First-principles data

crystal  method  result
Al(CH3)2F_ads → Al(CH3)2_ads + F_ads on aluminum-terminated NiAl(100)  rev-vdW-DF2  Al-F distance in the transition state (breaking bond) 3.29 Å; magnitude of the transition state's imaginary frequency (rigid slab) 50 cm-1; zero-point correction to the forward barrier -0.03 eV
AlFI2_ads → AlI2_ads + F_ads on aluminum-terminated Ni2Al3(10-11)  rev-vdW-DF2  Al-F distance in the transition state (breaking bond) 3.18 Å; magnitude of the transition state's imaginary frequency (rigid slab) 34 cm-1; net Bader charge on the adsorbate in the transition state -1.55 e; zero-point correction to the forward barrier -0.02 eV